Calculated properties

formula; space group; functional; result
SmZn₃; Pnma; r2SCAN; "Zn–Zn nearest-neighbor distance 2.55 angstrom; distance between the nearest samarium and zinc atoms 3.02 angstrom"
AlPt₅Ti₄; P4/mmm; r2SCAN; "distance between the nearest titanium and platinum atoms 2.72 angstrom; distance between the nearest platinum and aluminum atoms 2.74 angstrom; Ti–Ti nearest-neighbor distance 2.74 angstrom"
CoIr₂Nb; Amm2; r2SCAN; "Ir–Ir nearest-neighbor distance 2.64 angstrom; distance between the nearest cobalt and iridium atoms 2.66 angstrom; distance between the nearest niobium and iridium atoms 2.68 angstrom"
CaRhZn; Imma; r2SCAN; "distance between the nearest rhodium and zinc atoms 2.64 angstrom; Zn–Zn nearest-neighbor distance 2.64 angstrom; distance between the nearest calcium and rhodium atoms 2.99 angstrom"
CsKCo2Br8; P-1; r2SCAN+U+rVV10; "distance between the nearest cobalt and bromine atoms 2.31 angstrom; distance between the nearest potassium and bromine atoms 3.25 angstrom; distance between the nearest cesium and bromine atoms 3.69 angstrom"
Br₆Na₂PuTl; R3; r2SCAN+U; "distance between the nearest plutonium and bromine atoms 2.90 angstrom; distance between the nearest sodium and bromine atoms 2.92 angstrom; distance between the nearest thallium and bromine atoms 3.23 angstrom"
C₁₄H₁₄Br₂O₂Se; P1̄; r2SCAN+rVV10; "distance between the nearest carbon and hydrogen atoms 1.08 angstrom; distance between the nearest carbon and oxygen atoms 1.34 angstrom; C–C nearest-neighbor distance 1.38 angstrom; distance between the nearest carbon and selenium atoms 1.92 angstrom; distance between the nearest selenium and bromine atoms 2.60 angstrom"
Gd3WO6Cl3; P63/m; r2SCAN; "distance between the nearest tungsten and oxygen atoms 1.92 angstrom; distance between the nearest gadolinium and oxygen atoms 2.33 angstrom; distance between the nearest gadolinium and chlorine atoms 2.91 angstrom"